Simulation summary

1. Ca<sub>2</sub>MnIrO<sub>6</sub> (P2<sub>1</sub>/m, No. 11): r2SCAN+U energy of formation -2.2 eV/atom
2. Na2TlPuBr6 (R3): r2SCAN+U energy of formation -1.7 eV/atom
3. Mn<sub>2</sub>Co<sub>2</sub>IrPdAl<sub>2</sub> (P-4m2, No. 115): DFT-r2SCAN energy of formation -0.6 eV/atom
4. C16H14INO (P21): r2SCAN+rVV10 energy of formation 0.0 eV/atom
5. Na<sub>3</sub>LiCuTeO<sub>6</sub> (C2, No. 5): DFT-r2SCAN energy of formation -1.6 eV/atom
6. K<sub>3</sub>NbO(HF<sub>2</sub>)F<sub>5</sub> (C2/c, No. 15): DFT-r2SCAN energy of formation -3.0 eV/atom
7. C<sub>3</sub>H<sub>5</sub>CuN<sub>4</sub>S (P2<sub>1</sub>/c, No. 14): r2SCAN+rVV10 energy of formation 0.0 eV/atom
8. BaIn<sub>2</sub>Sn<sub>8</sub> (C2/m, No. 12): DFT-r2SCAN energy of formation -0.1 eV/atom
9. NbAgAu (P4/nmm): DFT-r2SCAN energy of formation -0.1 eV/atom
10. Rb<sub>4</sub>U<sub>3</sub>SnS<sub>12</sub> (Im-3m, No. 229): r2SCAN+rVV10 energy of formation -1.4 eV/atom
11. Zr<sub>10</sub>Ga<sub>6</sub>C (P-31m, No. 162): DFT-r2SCAN energy of formation -0.7 eV/atom
12. EuBi<sub>2</sub>S<sub>4</sub> (Pnma, No. 62): DFT-r2SCAN energy of formation -1.0 eV/atom
13. Ba<sub>2</sub>SrPbSe<sub>4</sub> (P2/m, No. 10): r2SCAN+rVV10 energy of formation -1.9 eV/atom
14. Fr<sub>2</sub>NaInCl<sub>6</sub> (Fm-3m, No. 225): r2SCAN+rVV10 energy of formation -2.0 eV/atom
15. Cu<sub>2</sub>Fe<sub>5</sub>(PO<sub>4</sub>)<sub>6</sub> (P-1, No. 2): r2SCAN+U energy of formation -2.1 eV/atom
16. Cs2TlCd2Cl7 (I4/mmm): r2SCAN+rVV10 energy of formation -1.7 eV/atom
17. TlSrLaCuO5 (P4mm): DFT-r2SCAN energy of formation -2.1 eV/atom
18. NiSO<sub>3</sub>·6H<sub>2</sub>O (R3, No. 146): r2SCAN+U+rVV10 energy of formation -1.1 eV/atom
19. Rb<sub>2</sub>Pd<sub>2</sub>NpTe<sub>4</sub> (C2/m, No. 12): r2SCAN+rVV10 energy of formation -0.9 eV/atom
20. C<sub>7</sub>H<sub>19</sub>Cl<sub>2</sub>IrOP<sub>2</sub> (Pc, No. 7): r2SCAN+rVV10 energy of formation -0.4 eV/atom
21. CsPbInBr<sub>6</sub> (P312, No. 149): r2SCAN+rVV10 energy of formation -1.2 eV/atom
22. NaNpTiO<sub>5</sub> (C2/c, No. 15): DFT-r2SCAN energy of formation -3.0 eV/atom
23. Y<sub>2</sub>Zn<sub>2</sub>Si<sub>3</sub> (Cmcm, No. 63): DFT-r2SCAN energy of formation -0.5 eV/atom
24. MgGa<sub>2</sub>GeO<sub>6</sub> (C2/c, No. 15): DFT-r2SCAN energy of formation -2.1 eV/atom